At the optB86b-vdW level, PdSn7F32 (P4/mmm) shows a net magnetization of 0.00 μB/atom.

According to DFT-r2SCAN, trigonal SrZn2As2 (P-3m1, #164) has a net magnetization of 0.00 μB/atom.

According to DFT-PBE, tetragonal Sr5Ge3 (I4/mcm, #140) has a net magnetization of 0.00 μB/atom.

At the r²SCAN+rVV10 level, cubic Sc3TiGeAs3 (Pm-3m, #221) shows a net magnetization of 0.00 μB/atom.

According to DFT-r2SCAN, monoclinic Sm2Mo2C3 (C2/m, #12) (remark: 4f moments left out) has a net magnetization of 0.00 μB/atom.

At the DFT-r2SCAN level, tetragonal Ra2BaZrO5 (P4/mmm, #123) shows a net magnetization of 0.00 μB/atom.

At the r²SCAN+rVV10 level, AcPt3S4 (Pm-3n) shows a net magnetization of 0.00 μB/atom.

At the DFT-r2SCAN level, rhombohedral TiV2Ru5Ge2 (R3m, #160) (remark: the magnetic order is undecided) shows a net magnetization of 0.20 μB/atom.

At the DFT-r2SCAN level, orthorhombic BiCd2O2(PO4) (Pna2_1, #33) shows a net magnetization of 0.00 μB/atom.

According to r²SCAN+rVV10, trigonal MnClF (P3m1, #156) has a net magnetization of 0.00 μB/atom.

At the DFT-r2SCAN level, monoclinic RbNbCl6 (C2/c, #15) shows a net magnetization of 0.00 μB/atom.

According to r²SCAN+D4, orthorhombic Mo3N2S6 (Amm2, #38) has a net magnetization of 0.00 μB/atom.

According to DFT-r2SCAN, monoclinic Cs2SiTeSe2 (C2/m, #12) has a net magnetization of 0.00 μB/atom.

At the r²SCAN+rVV10 level, orthorhombic Sb2Se3 (Pnma) shows a net magnetization of 0.00 μB/atom.

At the r²SCAN+U level, orthorhombic bismuth cobaltite (Pnma, #62) shows a net magnetization of 0.00 μB/atom.

At the r²SCAN+rVV10 level, AgCl (P63/mmc) shows a net magnetization of 0.00 μB/atom.